Computed values

When a neutral Sc vacancy in YScInN3 (space group I4mm) (30-atom cell, from the pure elements) is calculated with PET-OMat-S (machine-learned potential), the formation energy is 8.13 eV. When a neutral Ge antisite on the Si site in Sn3SiGe4 (space group P3m1, no. 156) (32-atom cell, from the pure elements) is calculated with DFT-PBEsol (remark: doubtful), the formation energy is -0.16 eV. When a neutral O vacancy (next to 1 Al and 1 Nb) in Ba2AlNbO6 (space group P4/mmm) (30-atom cell, from the pure elements) is calculated with DFT-PBEsol (remark: doubtful: it includes the strain energy of another functional's geometry), the formation energy is 5.22 eV. When a neutral Ga antisite on the Sc site in Sc2GaN3 (space group Immm, no. 71) (30-atom cell, from the pure elements) is calculated with PET-OMAD-S (machine-learned potential), the formation energy is 3.86 eV. We ran MACE-MPA-0 (machine-learned potential) on a neutral In vacancy (site 4 of 4) in In4GaAs2Sb3 (space group Cm, no. 8) (30-atom cell, from the pure elements) and found that its formation energy is 1.08 eV. We ran PBE+D3(BJ) on a neutral Se vacancy in TaWS2Se2 (space group P-6m2, no. 187) (24-atom cell, from the pure elements) and found that its formation energy is 2.54 eV. We ran DFT-PBE on a neutral N vacancy in ScV2N2Br (space group P-6m2, no. 187) (24-atom cell, from the pure elements) (remark: doubtful: it includes the strain energy of another functional's geometry) and found that its formation energy is 3.43 eV. When a neutral Si vacancy (site 4 of 5) in Ge3Si5 (space group P3m1) (32-atom cell, Si-rich) is calculated with DFT-r2SCAN (remark: doubtful: it includes the strain energy of another functional's geometry), the formation energy is 2.79 eV.